- Er2Os3Ga10 (P4/mbm, #127): r2SCAN K0 143 GPa